Ti2IrPtSi4 (space group Pm); PET-MAD-S 1.6 (machine-learned potential); lowest optical phonon at the zone centre (negative if imaginary) 40.44 cm⁻¹
NaMoSO (space group R3m), +2% biaxial strain in the (0001) plane; r2SCAN meta-GGA; density of states within about 0.2 eV of the Fermi level 0.426 states/eV per atom; mean Fermi velocity 4.502 10⁵ m/s; energy relative to the unstrained cell 7.134 meV/atom; mean in-plane stress, positive in tension 4.006 GPa